DFT results

otherwise H-covered Si(110), reaction SiH2I2(g) → SiH2I* + I* (dissociative adsorption) at two bonded surface atoms (bare Si and bare Si), 1.25 nm² cell | r2SCAN+rVV10 | length of the newly formed Si-Si bond in the product 2.37 Å | new I-Si bond length in the product 2.49 Å